Simulation summary

baddeleyite-type HfO2, Li replacing Hf, lowest-energy structure taken separately for each charge by DD-r²SCAN (remark: not checked against measurements) => lowest eigenvalue of the elastic dipole tensor in charge state -3, with the Fermi level at the VBM (positive for lattice expansion) 1.9 eV, second-largest principal value of the elastic dipole tensor Pij at q = -3 with the Fermi level at the valence band edge (positive sign for expansion) 4.3 eV, elastic dipole tensor, max. principal value (q = -3, EF at VBM, > 0 for expansion) 16.6 eV
4H-SiC (No. 186), pair made of As replacing Si and a Si monovacancy, in the energetically most favorable arrangement on its migration route by r2SCAN (remark: a rival form or path lies close; the supercell may bias an open shell's anisotropy; not checked against measurements) => lowest eigenvalue of the elastic dipole tensor in charge state -2, with the Fermi level at the VBM (positive for lattice expansion) 2.5 eV, second-largest principal value of the elastic dipole tensor Pij at q = -2 with the Fermi level at the valence band edge (positive sign for expansion) 7.1 eV, elastic dipole tensor, max. principal value (q = -2, EF at VBM, > 0 for expansion) 14.4 eV